crystal	symmetry	case	functional	remark	⁹¹Zr Fermi contact term A$_{iso}$ [MHz]
monoclinic ZrO$_2$	P2$_1$/c, No. 14	$\mathrm{Sc_{Zr}}$-$\mathrm{C_{O}}$ complex, charge +1, spin 1, on the O site with 3 Zr at a mean 2.09 Å, about C1 symmetry, nucleus: Zr with 6 O at 2.10 to 2.23 Å and 1 C at 2.37 Å, 2.37 Å from the atom with the most spin	DD-PBE0 on HSE06 geometries	the isotropic part is numerically unsure by about 3 MHz; the isotropic part lacks core polarization	-35.4